{"formula": "TaSiAs", "sg": "P4/nmm", "case": "neutral silicon on the tantalum site, pure-element reservoirs, 24-atom supercell", "xc": "optB88-vdW", "remark": "doubtful: it includes the strain energy of another functional's geometry", "defect formation enthalpy ΔHf [eV]": 4.36}
{"formula": "SnGe2SiO8", "sg": "Cmm2", "xc": "DFT (PBE)", "a-axis lattice constant [Å]": 6.322, "lattice parameter b [Å]": 6.430, "unit cell dimension c [Å]": 5.896}